Computed values

Zr<sub>2</sub>VMn<sub>3</sub> (space group P6<sub>3</sub>/mmc) / DFT (r2SCAN) (remark: metallic, and in good metals electrons carry most of the heat) / bulk over shear modulus 1.25 / longitudinal sound speed 4.92 km/s / transverse sound speed 3.06 km/s / mean sound speed 3.37 km/s / Debye temperature 394 K / minimum lattice thermal conductivity 0.95 W/(m K)
BaPd2SnSb (space group P4/nmm) / DFT (r2SCAN) / nearest neighbours (Pd–Sb) 2.72 Å / nearest neighbours (Pd–Sn) 2.74 Å / nearest neighbours (Ba–Pd) 3.56 Å